DFT results

Calculations on dissociative electron attachment to gas-phase AlCl3(NH3) producing AlCl3⁻ and NH3 with CCSD(T)//ωB97X-D3(BJ) (remark: not checked against measurements) yield a thermodynamic threshold (T = 0 K) of 0.25 eV.

Calculations on the gas-phase EI fragmentation PO<sub>2</sub>H + e⁻ → [PO<sub>2</sub>]⁺ + H + 2e⁻ with PBE0-D3(BJ)//ωB97X-D3(BJ) (remark: not checked against measurements) yield a thermodynamic threshold (T = 0 K) of 14.23 eV.

Calculations on the gas-phase ion-pair formation e⁻ + ZnEt(NHMe) → Zn(NHMe)⁻ + C2H5⁺ + e⁻ with r2SCAN-D4//ωB97X-D3(BJ) (remark: not checked against measurements) yield a thermodynamic threshold (T = 0 K) of 9.83 eV.

Calculations on the reaction POI(g) + e⁻ → PO⁻(g) + I(g) with CCSD(T)//ωB97X-D3(BJ) (remark: not checked against measurements) yield a thermodynamic threshold (T = 0 K) of 1.19 eV.

Calculations on the gas-phase dissociative electron attachment e⁻ + Rh(hfac)(cod) → Rh(hfac)⁻ + cod (cod: 1,5-cyclooctadiene, hfac: hexafluoroacetylacetonato) with ωB97M-V//ωB97X-D3(BJ) (remark: not checked against measurements; spin-contaminated) yield a thermodynamic threshold (T = 0 K) of 2.05 eV.

Calculations on the gas-phase dissociative ionization e⁻ + Ir(Me-amd)(CO) → Ir(CO)⁺ + Me-amd + 2 e⁻ (Me-amd: N,N'-dimethylacetamidinato) with ωB97M-V//ωB97X-D3(BJ) (remark: not checked against measurements) yield a thermodynamic threshold (T = 0 K) of 11.85 eV.

With ωB97M-V//ωB97X-D3(BJ), we obtain for the gas-phase ion-pair formation e⁻ + C5Me5 → C9H12⁺ (SMILES CC1=C(C)C(C)=C(C)[C]1) + CH3⁻ + e⁻ (parent molecule: pentamethylcyclopentadienyl radical) (remark: not checked against measurements; a ground state's spin is unsure) a thermodynamic threshold (T = 0 K) of 11.67 eV.

With B2GP-PLYP-D3(BJ)//ωB97X-D3(BJ), we obtain for the gas-phase dissociative electron attachment e⁻ + Si(allyl)Cl3 → Si(allyl)Cl2⁻ (rearranged) + Cl (remark: not checked against measurements) a thermodynamic threshold (T = 0 K) of 2.41 eV.